Simulation summary

Task: estimate the SevenNet-0+D3(BJ) (machine-learned potential) result for MgB<sub>2</sub>F<sub>8</sub> [P-3m1, No. 164] (remark: without LO-TO splitting).
Answer: top optical phonon 1171 cm-1

Task: estimate the MS2 result for scandium ruthenium iron oxide (ScRuFe<sub>2</sub>O<sub>6</sub>) [R3, No. 146].
Answer: net moment 0.10 μB/atom

Q: What does WC+SOC give for rock-salt CrN [Fm-3m] (remark: not the ground state)?
A: The net moment is 1.18 μB/atom.

Task: estimate the PET-MAD-S 1.6+D3(BJ) (machine-learned potential) result for SiSSe [P3m1].
Answer: bulk modulus 49 GPa